Calculated properties

formula & space group & theory & result \\
\hline
MoFe$_{3}$La$_{2}$C$_{4}$ & C222, no. 21 & GGA-PBEsol & calculated band gap 0.00 eV \\
ordered Ga$_{0.5}$Al$_{0.5}$P & Pmc2$_{1}$, no. 26 & PET-MAD-S 1.6+D3(BJ) (machine-learned potential) & E$_{f}$ -0.61 eV per atom \\